Calculated properties

crystal, system, theory, remark, "E_B(Zn 2p) − ⟨E_B(Zn 2p, defect-free film)⟩ [eV]"
InGaZnO4 in the amorphous phase, "Zn atom (neighbours O at 1.86, 2.01, 2.03 and 2.12 Å; nearest metal Ga at 2.77 Å), pristine, quenched model 1", LAK ΔSCF on r²SCAN geometries, not checked against measurements; a learned potential made the glass, 0.65